Simulation summary

Q: What does r2SCAN molecular dynamics give for one impact of a neutral 25 eV Br atom on amorphous Si3N4 bearing fluorine and NH in a rearranged geometry (at normal incidence onto a 0 K slab, aimed 0.1 Å from the highest Si, flight line 0.69 Å from F (0.6 Å above the top) and 0.10 Å from Si (0.8 Å below the top), depth below the top host atom, heights above it negative) (remark: one trajectory, not a mean; a learned potential made the glass)?
A: The substrate kinetic energy E_k at 46.8 fs is 8.93 eV, the substrate kinetic energy E_k at 62.8 fs is 11.01 eV, the substrate kinetic energy E_k at 103.3 fs is 6.03 eV, the substrate kinetic energy E_k at 144.4 fs is 9.21 eV, the substrate kinetic energy E_k at 185.3 fs is 8.15 eV and the substrate kinetic energy E_k at 225.3 fs is 7.02 eV.

Q: What does DD-r2SCAN + one-dimensional multiphonon theory with HSE06 coupling give for interstitial Ta in zinc-blende GaAs (space group F-43m) (net spin 2 μB at charge +1 and 1 μB at charge 0) (remark: the carrier changes its orbital on the way; other routes probably dominate; depends on where the coupling is taken; such values missed their lab check badly, and real capture can be far faster)?
A: The electron-capture cross section of the +1 charge state at 300 K, direct multiphonon process is 9.7e-18 cm².

Task: estimate the rev-vdW-DF2 result for IrCl(CO)3 adsorbed on Si-terminated IrSi(011) (axes b < a < c) precovered with 7.6 I per nm² (1.57 nm² cell) (remark: this method missed its lab check on clean surfaces).
Answer: adsorption energy, with more negative values meaning stronger binding -0.58 eV

Q: What does r2SCAN give for cleavage on the (111) plane of Nb (space group Im-3m) (cut between atomic planes 0.95 Å apart) (remark: r2SCAN probably overstates the clean faces' magnetism)?
A: The normal traction T_n at rigid opening δ = 1.05 Å is 29.1 GPa, the normal traction T_n at rigid opening δ = 1.4 Å is 23.6 GPa, the normal traction T_n at rigid opening δ = 1.9 Å is 14.0 GPa, the normal traction T_n at rigid opening δ = 2.6 Å is 7.13 GPa and the normal traction T_n at rigid opening δ = 3.6 Å is 2.63 GPa.

Task: estimate the rev-vdW-DF2 result for the band of the O-H stretch of OH bonded to Hf (the 2nd highest in wavenumber of 3 such; one mode per cell) at the reacting site before the step Hf-O-H* + AlMe3 → Hf-O-AlMe2* + CH4 (earlier: HfCl4 binds at O-H and loses Cl as HCl, then H2O replaces the grafted group's Cl with OH, releasing HCl (three times)) on SiO2(101) (α-cristobalite, 4.9 single silanols/nm²) (cell covering 1.6 square nanometres) (remark: such values missed their lab check in r2SCAN+rVV10).
Answer: harmonic frequency 3728 cm-1

Q: What does r2SCAN give for zinc at an interstitial site (Zn_i) in RhSi (space group Pnma)?
A: The Zn Bader charge is 0.07 e, the local magnetic moment on Zn is 0 μB, the relaxation volume is 15.5 Å³, the d_min(Zn-Si) is 2.22 Å and the d_min(Zn-Rh) is 2.43 Å.

Q: What does r2SCAN give for diffusion of the pair of substitutional P and a vacancy on Al sites along the Σ5 (310)[001] symmetric tilt grain boundary in CsCl-type RhAl (remark: not checked against measurements; a path might leave an antisite behind)?
A: The migration energy along [1-30] is 3.66 eV, the lowest-direction migration energy relative to bulk is -0.81 eV and the migration barrier in the easiest direction minus the bulk's, plus the segregation energy is -2.31 eV.

Task: estimate the r2SCAN-D4//ωB97X-D3(BJ) result for the gas-phase dissociative ionization e⁻ + VH(vinyl)3 → V(vinyl)3⁺ (rearranged) + H + 2 e⁻ (remark: not checked against measurements).
Answer: thermochemical onset at 0 K 8.39 eV